a-Hf2Si2O5N2, reaction Hf-O + H2 → Hf-H + H-O of one molecule with one Hf-O bond, local environment of one bond selected as typical: 2.33 Å long, 5 O and 2 N on the attacked Hf, 1 Si and 2 Hf on the outgoing O, whose other bonds lie at 87° and 108° to it | r²SCAN+rVV10 (remark: a learned potential made the glass; the attacked bond doesn't fully break) | calculated E_LUMO − E_HOMO at Γ for the TS cell 3.31 eV | calculated Eg(Γ) of the product cell 3.32 eV
GaAs (space group F-43m, cubic), ordered Si-for-As substitution (1 per 8 As sites), electrically neutral F-43m cell of Ga8As7Si, shear loading along [11-2] on (111), fully relaxed apart from the imposed shear | r2SCAN meta-GGA | Cauchy shear stress at 21% shear strain 5.04 GPa | Cauchy shear stress at 24.5% shear strain 5.52 GPa | Cauchy shear stress at 28% shear strain 5.90 GPa | Cauchy shear stress at 31.5% shear strain 6.17 GPa | Cauchy shear stress at 35% shear strain 6.28 GPa | Cauchy shear stress at 38.5% shear strain 6.20 GPa
calcium-doped wurtzite ZnS (25% of cation sites), zero stress, one Zn36Ca12S48 special quasirandom structure (SQS), single-domain | r2SCAN meta-GGA (remark: not checked against measurements) | e33 piezoelectric coefficient 0.84 C/m2 | e31 piezoelectric coefficient -0.33 C/m2 | e15 piezoelectric coefficient -0.22 C/m2 | e31,f -0.74 C/m2
amorphous In-Ga-Zn oxide (In:Ga:Zn = 1:3:6), O atom (bonded to 2 Ga and 1 Zn; to 2 Ga and 2 Zn without the defect; 3.23 Å from the defect) at an O vacancy (charge +2; the missing O was bonded to 2 Ga and 2 Zn; nearest metals Zn at 2.1 Å, Ga at 2.5 Å, Zn at 2.5 Å, Ga at 3.3 Å and Ga at 3.3 Å) | r2SCAN meta-GGA (remark: not checked against measurements; a learned potential made the glass; includes a lasting rearrangement of the glass; without the cell's charged background, about 0.2 eV higher per unit of positive charge; with the core hole its sign may differ) | O 1s BE shift (initial state only) vs. mean O BE of the defect-free film 0.35 eV | change in the atom's initial-state O 1s binding energy on introducing the defect -0.70 eV